Q: What does GGA-PBE give for a BN(110) slab (space group #216) (16.7 Å thick film)?
A: The mean distance to the closest neighbouring atom is 1.545 Å, the distance between the top and bottom atomic planes of the slab is 15.38 Å and the minimum atomic pair distance r_min is 1.459 Å.

Task: estimate the r²SCAN result for an orthorhombic PbCl2(010) slab (9.0 Å thick film).
Answer: mean distance to the closest neighbouring atom 2.767 Å, distance between the top and bottom atomic planes of the slab 7.890 Å and minimum atomic pair distance r_min 2.711 Å

Task: estimate the GGA-PBE result for a Zn4SSeTe2(010) slab (space group #8) (8.3 Å thick film).
Answer: mean distance to the closest neighbouring atom 2.426 Å, distance between the top and bottom atomic planes of the slab 6.965 Å and minimum atomic pair distance r_min 2.292 Å

Task: estimate the GGA-PBE result for the (11-20) surface of MgZnO2 (space group R3m) (6.5 Å film).
Answer: mean distance to the closest neighbouring atom 1.924 Å, distance between the top and bottom atomic planes of the slab 4.941 Å and minimum atomic pair distance r_min 1.873 Å

Task: estimate the GGA-PBE result for a SiWN2(11-20) slab (space group #156) (8.7 Å thick film).
Answer: mean distance to the closest neighbouring atom 1.838 Å, distance between the top and bottom atomic planes of the slab 7.961 Å and minimum atomic pair distance r_min 1.723 Å

Task: estimate the GGA-PBEsol result for the (010) face of WRuO4 (tungsten ruthenium oxide) (space group #65) (6.8 Å thick film).
Answer: mean distance to the closest neighbouring atom 1.943 Å, distance between the top and bottom atomic planes of the slab 6.266 Å and minimum atomic pair distance r_min 1.937 Å

Task: estimate the GGA-PBEsol result for an intermetallic RuCoNi(11-20) slab (space group #156) (6.4 Å thick film).
Answer: mean distance to the closest neighbouring atom 2.391 Å, distance between the top and bottom atomic planes of the slab 4.987 Å and minimum atomic pair distance r_min 2.353 Å

Q: What does GGA-PBE give for the (010) surface of In2GaAlN4 (space group Cm) (6.7 Å film)?
A: The mean distance to the closest neighbouring atom is 1.939 Å, the distance between the top and bottom atomic planes of the slab is 5.336 Å and the minimum atomic pair distance r_min is 1.817 Å.

Task: estimate the GGA-PBEsol result for a GeSiO4(010) slab (space group #7) (10.2 Å thick film).
Answer: mean distance to the closest neighbouring atom 1.650 Å, distance between the top and bottom atomic planes of the slab 6.900 Å and minimum atomic pair distance r_min 1.605 Å

Q: What does r²SCAN give for the (100) surface of TaW2Si6 (space group C2/m) (4.0 Å film)?
A: The mean distance to the closest neighbouring atom is 2.418 Å, the distance between the top and bottom atomic planes of the slab is 2.824 Å and the minimum atomic pair distance r_min is 2.276 Å.

Task: estimate the GGA-PBEsol result for an intermetallic MgSc2V2Cd(100) slab (space group #65) (5.7 Å thick film).
Answer: mean distance to the closest neighbouring atom 2.667 Å, distance between the top and bottom atomic planes of the slab 4.103 Å and minimum atomic pair distance r_min 2.353 Å

Q: What does r²SCAN give for a FeB-type TiSi(001) slab (5.0 Å thick film)?
A: The mean distance to the closest neighbouring atom is 2.459 Å, the distance between the top and bottom atomic planes of the slab is 4.306 Å and the minimum atomic pair distance r_min is 2.367 Å.

Q: What does GGA-PBE give for an In5P4As(100) slab (space group #44) (8.5 Å thick film)?
A: The mean distance to the closest neighbouring atom is 2.561 Å, the distance between the top and bottom atomic planes of the slab is 7.148 Å and the minimum atomic pair distance r_min is 2.541 Å.

Task: estimate the GGA-PBE result for the (11-20) face of Ga2AlAs3 (gallium aluminum arsenide) (space group #156) (4.1 Å thick film).
Answer: mean distance to the closest neighbouring atom 2.431 Å, distance between the top and bottom atomic planes of the slab 2.556 Å and minimum atomic pair distance r_min 2.419 Å

Q: What does GGA-PBEsol give for a CsCl-type SiRu(110) slab (6.2 Å thick film)?
A: The mean distance to the closest neighbouring atom is 2.483 Å, the distance between the top and bottom atomic planes of the slab is 4.152 Å and the minimum atomic pair distance r_min is 2.445 Å.

Task: estimate the GGA-PBEsol result for the (010) surface of InGa2AlP4 (space group Cm) (3.9 Å film).
Answer: mean distance to the closest neighbouring atom 2.314 Å, distance between the top and bottom atomic planes of the slab 2.682 Å and minimum atomic pair distance r_min 2.282 Å

Q: What does GGA-PBEsol give for the (100) surface of K5Sr2Bi3 (space group I4/mmm) (5.7 Å film)?
A: The mean distance to the closest neighbouring atom is 3.446 Å, the distance between the top and bottom atomic planes of the slab is 8.791 Å and the minimum atomic pair distance r_min is 3.311 Å.

Q: What does GGA-PBEsol give for the (11-20) face of WCr2P3 (tungsten chromium phosphide) (space group #187) (4.7 Å thick film) (remark: doubtful)?
A: The mean distance to the closest neighbouring atom is 2.244 Å, the distance between the top and bottom atomic planes of the slab is 3.622 Å and the minimum atomic pair distance r_min is 2.016 Å.

Q: What does PBE+D3(BJ) give for an atomically thin sheet of α-SnO (space group #129) (4 ML)?
A: The mean distance to the closest neighbouring atom is 2.246 Å, the thickness d from the bottommost to the topmost atom is 16.66 Å and the avg. interlayer spacing is 4.771 Å.

Q: What does LDA give for an intermetallic PtCu(10-11) slab (space group #166) (9.2 Å thick film)?
A: The mean distance to the closest neighbouring atom is 2.489 Å, the distance between the top and bottom atomic planes of the slab is 8.363 Å and the minimum atomic pair distance r_min is 2.415 Å.

Q: What does GGA-PBE give for a thin (001)-oriented layer of Mg2ZnO3 (magnesium zinc oxide) (thickness ≈ 9 Å, indexed as {110} in the underlying cubic cell, Ca substituted for the outermost Mg)?
A: The mean distance to the closest neighbouring atom is 2.126 Å, the thickness d from the bottommost to the topmost atom is 7.760 Å and the separation between a replacement atom and the closest atom in the rest of the thin film is 2.138 Å.

Task: estimate the GGA-PBEsol result for the (110) face of VCrAs2 (vanadium chromium arsenide) (space group #26) (14.4 Å thick film).
Answer: mean distance to the closest neighbouring atom 2.378 Å, distance between the top and bottom atomic planes of the slab 13.49 Å and minimum atomic pair distance r_min 2.354 Å

Q: What does GGA-PBE give for an intermetallic Fe2CoNi(110) slab (space group #47) (6.2 Å thick film)?
A: The mean distance to the closest neighbouring atom is 2.415 Å, the distance between the top and bottom atomic planes of the slab is 4.213 Å and the minimum atomic pair distance r_min is 2.357 Å.

Q: What does GGA-PBEsol give for an intermetallic InGa(110) slab (space group #221) (12.5 Å thick film)?
A: The mean distance to the closest neighbouring atom is 3.031 Å, the distance between the top and bottom atomic planes of the slab is 9.907 Å and the minimum atomic pair distance r_min is 3.006 Å.

Q: What does PBE+D3(BJ) give for an atomically thin sheet of WMo2ReS8 (tungsten molybdenum rhenium sulfide) (space group #6) (2 ML)?
A: The mean distance to the closest neighbouring atom is 2.400 Å, the thickness d from the bottommost to the topmost atom is 9.207 Å and the avg. interlayer spacing is 6.025 Å.

Q: What does GGA-PBE give for a (100) film of NaZnSb (about 9 Å thick, with Sn for the outermost Zn)?
A: The mean distance to the closest neighbouring atom is 2.936 Å, the thickness d from the bottommost to the topmost atom is 8.031 Å and the separation between a replacement atom and the closest atom in the rest of the thin film is 2.957 Å.

Task: estimate the GGA-PBEsol result for the (11-20) surface of BiSb3 (space group R3m) (6.6 Å film).
Answer: mean distance to the closest neighbouring atom 2.824 Å, distance between the top and bottom atomic planes of the slab 4.231 Å and minimum atomic pair distance r_min 2.686 Å

Task: estimate the GGA-PBEsol result for the (11-20) surface of Ga2AsBi (space group R3m) (8.5 Å film).
Answer: mean distance to the closest neighbouring atom 2.532 Å, distance between the top and bottom atomic planes of the slab 7.479 Å and minimum atomic pair distance r_min 2.462 Å

Task: estimate the GGA-PBE result for an Al4PBi2Sb(11-20) slab (space group #156) (4.3 Å thick film).
Answer: mean distance to the closest neighbouring atom 2.561 Å, distance between the top and bottom atomic planes of the slab 3.083 Å and minimum atomic pair distance r_min 2.317 Å

Task: estimate the PBE+D3(BJ) result for an atomically thin sheet of BiSb3Se2Te4 (space group #6) (2 ML).
Answer: mean distance to the closest neighbouring atom 2.978 Å, thickness d from the bottommost to the topmost atom 17.01 Å and avg. interlayer spacing 9.879 Å

Task: estimate the GGA-PBE result for the (010) face of TaTiO4 (tantalum titanium oxide) (space group #65) (13.6 Å thick film).
Answer: mean distance to the closest neighbouring atom 1.979 Å, distance between the top and bottom atomic planes of the slab 12.98 Å and minimum atomic pair distance r_min 1.869 Å

Q: What does GGA-PBEsol give for an orthorhombic NaO4Cl(001) slab (space group #63) (3.6 Å thick film)?
A: The mean distance to the closest neighbouring atom is 1.628 Å, the distance between the top and bottom atomic planes of the slab is 2.367 Å and the minimum atomic pair distance r_min is 1.450 Å.